With r²SCAN, we obtain for K6TcAs4 (potassium technetium arsenide) (P6_3mc, hexagonal) a net magnetic moment μ of 0.09 Bohr magnetons per atom. Calculations on Ba2PdTeO6 (I4/m, tetragonal) with r²SCAN yield a cell volume per atom of 14.6 Å³ per atom. With r²SCAN, we obtain for Eu(OH)2 (P-3m1) (remark: the magnetic order is undecided) a net magnetic moment μ of 1.40 Bohr magnetons per atom. Calculations on RhPtBi3Sb (rhodium platinum bismuth antimonide) (Cm, monoclinic) with r²SCAN yield a bulk modulus of 42 GPa. Calculations on FeTiO(PO4) (C2/m, monoclinic) with r2SCAN+U yield a maximum on-site magnetic moment of 3.47 μB, a μ_0M_s of 0.00 T and an energy of the lowest non-ferromagnetic order relative to the ferromagnetic state of -10.5 meV per magnetic atom. With r²SCAN, we obtain for NpAu2Si2 (neptunium gold silicide) (I4/mmm, tetragonal) a ΔHf of -0.52 eV atom⁻¹. Calculations on NaNi2O4 (C2/m) with r2SCAN, from the Fermi surface yield a mean intraband plasma frequency of 1.86 eV. With r2SCAN+D4, we obtain for P3N3Br8Cl2 (Cm, monoclinic) a cell volume per atom of 29.8 Å³ per atom. Calculations on MgMnTc2O6 (magnesium manganese technetium oxide) (R3, rhombohedral) with r2SCAN+U yield a theoretical Eg^dir of 1.51 eV. Experimentally, CF (phase not stated) has a density of 2.7 g/cm³. Calculations on graphite monofluoride (CF) with r2SCAN+rVV10 yield a density ρ of 3.20 g/cm³, an E_hull (compound itself excluded from the hull) of 311 meV/atom and a cohesive energy Ec of 5.26 eV atom⁻¹. Calculations on K4TeI2 (P4_122, tetragonal) with r2SCAN+rVV10 yield a ΔHf of -1.37 eV atom⁻¹. Calculations on Na3B3OBr (I4/mmm, tetragonal) with r2SCAN+rVV10 yield a density ρ of 2.72 g/cm³, an E_hull (compound itself excluded from the hull) of 164 meV/atom and a cohesive energy Ec of 4.29 eV atom⁻¹. With r2SCAN+U fit to orders, mean field, we obtain for NiRhF6 (R-3) a TC^MFA (total-energy mapping) of 72 K. Experiment gives InS (Pnnm) a formation enthalpy of -138.1 kJ/mol (298.15 K). Calculations on InS (indium sulfide) (R-3m, rhombohedral) with r²SCAN yield a ΔHf of -0.60 eV atom⁻¹. With r²SCAN, we obtain for ZnCo4O8 (zinc cobalt oxide) (F-43m, cubic) a net magnetic moment μ of 0.15 Bohr magnetons per atom. With r²SCAN, we obtain for AgZnVO4 (silver zinc vanadium oxide) (Cc, monoclinic) a density ρ of 4.81 g/cm³, an E_hull (compound itself excluded from the hull) of 44 meV/atom and a cohesive energy Ec of 4.68 eV atom⁻¹. Calculations on La2CdO4 (lanthanum cadmium oxide) (C2/m, monoclinic) with r²SCAN yield a net magnetic moment μ of 0.00 Bohr magnetons per atom. With r²SCAN, we obtain for Na2HgS2 (sodium mercury sulfide) (I4/mmm, tetragonal) a net magnetic moment μ of 0.00 Bohr magnetons per atom. Calculations on LiMnNiSi (lithium manganese nickel silicide) (F-43m, cubic) (transition: Curie) with r2SCAN linear response, Monte Carlo yield a Curie point from linear-response theory of 1337 K. With r2SCAN+rVV10, we obtain for Sb2O3 (Pnnm, orthorhombic) a net magnetic moment μ of 0.00 Bohr magnetons per atom. Calculations on Mg4Ni2TiO8 (magnesium nickel titanium oxide) (I4/mmm, tetragonal) with r2SCAN+U yield a theoretical Eg of 3.69 eV. Calculations on intermetallic LiSrBi (Pnma, orthorhombic) with HSE yield a theoretical Eg^dir of 1.07 eV. Calculations on Nd3Pd3Bi4 (I-43d) with r²SCAN yield a bulk modulus of 73 GPa. Calculations on CsAg2Br3 (cesium silver bromide) (Cmcm, orthorhombic) with r2SCAN+rVV10 yield a cell volume per atom of 32.8 Å³ per atom. With r²SCAN, we obtain for AgPtF6 (silver platinum fluoride) (Cmcm, orthorhombic) a density ρ of 6.10 g/cm³ and a cohesive energy Ec of 3.17 eV atom⁻¹. With GGA-PBE, we obtain for YBe4AlO7 (yttrium beryllium aluminum oxide) (F-43m, cubic) a net magnetic moment μ of 0.00 Bohr magnetons per atom. When ZrO2 (P21/c) is measured, the density is 5.83 g/cm³ (monoclinic) and the cohesive energy is 7.63 eV per atom (monoclinic, atomization enthalpy at 298 K, thermochemical cycle). With r²SCAN, we obtain for monoclinic ZrO2 a density ρ of 5.78 g/cm³, an E_hull (compound itself excluded from the hull) of -364 meV/atom and a cohesive energy Ec of 7.53 eV atom⁻¹. With r²SCAN, we obtain for RbNaV2O6 (rubidium sodium vanadium oxide) (P-1, triclinic) a shear elastic modulus of 10 GPa and a modulus of elasticity of 27 GPa. Calculations on K2SiAs2 (Ibam, orthorhombic) with HSEsol yield a theoretical Eg^dir of 2.07 eV, a density ρ of 2.95 g/cm³ and an E_hull (compound itself excluded from the hull) of -96 meV/atom. Calculations on Ba2Ga3Ge9 (barium gallium germanide) (Ia-3d, cubic) with a learned potential, on a structure that the potential relaxed and DFT didn't yield a V_MLIP (MLIP-relaxed geometry, not DFT-relaxed) of 24.83 Å³ per atom, a MLIP formation energy (MLIP-relaxed structure, no DFT relaxation) of -0.178 eV atom⁻¹ and a MLIP energy above competing phases (MLIP-relaxed structure, no DFT relaxation) of 130 meV/atom. With r2SCAN+U, we obtain for NaPdCrF6 (sodium palladium chromium fluoride) (R3, rhombohedral) a ΔHf of -2.48 eV atom⁻¹. With r2SCAN+U+rVV10, we obtain for MnTiI5 (manganese titanium iodide) (P-1, triclinic) (remark: the magnetic order is undecided) a net magnetic moment μ of 0.86 Bohr magnetons per atom.